{"compound": "Lu3GaSiGe3O14", "space_group": "C2/m", "method": "PBEsol0", "remark": "doubtful: it includes the strain energy of another functional's geometry", "energy of mixing from Lu4SiGe3O14 and Ga4SiGe3O14 in the R-3m structure [meV/atom]": -14.04}